Crystal	Symmetry	System	Functional	Remark	Spin-up minus spin-down p occupation in the atom's PAW sphere [electrons]
monoclinic HfO2	P21/c	Ca on Hf's site next to W on Hf's site, charge -2, spin 1, about C1 symmetry, nucleus: O with 2 Hf at 2.04 to 2.09 Å and 1 W at 2.07 Å, 2.07 Å from the atom with the most spin	HSE06	-	0.020
hafnium zirconate	Pc, no. 7	N-W pair (NO–WHf), polar orthorhombic phase, Hf and Zr in alternate (001) planes, charge -1, spin 1, on the O site with 2 Hf and 2 Zr at a mean 2.19 Å, about C1 symmetry, nucleus: N with 1 W at 2.05 Å, 2 Zr at 2.09 to 2.18 Å and 1 Hf at 2.19 Å, part of the defect, 2.05 Å from the atom with the most spin	HSE06	-	0.019
wurtzite GaN	P63mc	Si on Ga's site next to interstitial N, charge +1, spin 1/2, about Cs symmetry, nucleus: N with 1 N at 1.35 Å and 2 Ga at 1.90 Å, part of the defect and with the most spin	HSE06	-	0.459
β-gallia	-	Li-N pair (LiGa–NO), charge 0, spin 1/2, on the O site with 3 Ga at a mean 1.91 Å and the Ga site with 6 O at a mean 2.00 Å, about C1 symmetry, nucleus: O with 3 Ga at 1.83 to 1.99 Å, 2.63 Å from the atom with the most spin	HSE06	-	0.017
alpha-aluminium oxide	-	Hf-N pair (HfAl–NO), charge +1, spin 1/2, about C1 symmetry, nucleus: O with 4 Al at 1.86 to 1.98 Å, 2.66 Å from the atom with the most spin	HSE06	-	0.016
alpha-quartz SiO2	P3221	P on Si's site next to Sn on Si's site, charge 0, spin 1/2, about C1 symmetry, nucleus: O with 1 Si at 1.59 Å and 1 Sn at 1.97 Å, 1.97 Å from the atom with the most spin	HSE06	-	0.019
B1 magnesium monoxide	-	N-Na pair (NO–NaMg), charge -1, spin 1/2, about C4v symmetry, nucleus: N with 5 Mg at 2.10 to 2.12 Å and 1 Na at 2.21 Å, part of the defect and with the most spin	HSE06	-	0.523
wurtzite zinc monoxide	-	Ag-Mg pair (AgZn–MgZn), charge +1, spin 1, about C1 symmetry, nucleus: O with 3 Zn at 2.02 to 2.03 Å and 1 Ag at 2.13 Å, 2.13 Å from the atom with the most spin, mean of 2 alike	HSE06	-	0.354
monoclinic zirconium oxide	P21/c, no. 14	Ir incorporated on the Zr sublattice (IrZr), charge +2, spin 3/2, about C1 symmetry, nucleus: O with 1 Ir at 1.98 Å and 3 Zr at 2.23 to 2.42 Å, 1.98 Å from the atom with the most spin	HSE06	-	0.101
hexagonal La2O3	P-3m1	N on O's site next to N on O's site, charge +2, spin 1, on the O site with 6 La at a mean 2.73 Å and the O site with 4 La at a mean 2.39 Å, about Cs symmetry, nucleus: N with 1 N at 1.26 Å and 6 La at 2.69 to 3.08 Å, part of the defect and with the most spin	HSE06	-	0.504
boron nitride	F-43m, no. 216	Mn incorporated on the B sublattice (MnB), charge -1, spin 5/2, about Td symmetry, nucleus: N with 4 B at 1.54 to 1.57 Å, 3.99 Å from the atom with the most spin, mean of 12 alike	HSE06	-	0.005
wurtzite aluminium nitride	-	Hf incorporated on the Al sublattice (HfAl), charge -1, spin 1, about Cs symmetry, nucleus: N with 4 Al at 1.84 to 1.91 Å, 3.53 Å from the atom with the most spin	HSE06	the ground state is unsure	0.045
β-trisilicon tetranitride	-	Pd incorporated on the Si sublattice (PdSi), charge -3, spin 1/2, about C1 symmetry, nucleus: N with 3 Si at 1.72 to 1.80 Å, 3.03 Å from the atom with the most spin	HSE06	-	0.004
α-quartz GeO2	P3121	Al on Ge's site next to N on O's site, charge 0, spin 1, about C1 symmetry, nucleus: O with 1 Al at 1.71 Å and 1 Ge at 1.71 Å, 2.82 Å from the atom with the most spin	HSE06	-	0.021
zirconium(IV) silicate	I41/amd, no. 141	Al-vacancy pair (AlSi–VO), charge 0, spin 1/2, about Cs symmetry, nucleus: O with 1 Si at 1.63 Å and 2 Zr at 2.07 to 2.28 Å, 5.51 Å from the atom with the most spin	HSE06	-	0.003
4H-SiC	P63mc	Si on C's site next to interstitial O, 4H polytype, charge -1, spin 1/2, on the hexagonal site of C, about Cs symmetry, nucleus: O with 4 Si at 1.82 to 1.90 Å, part of the defect, 1.82 Å from the atom with the most spin	HSE06	this charge is never the stable one	0.122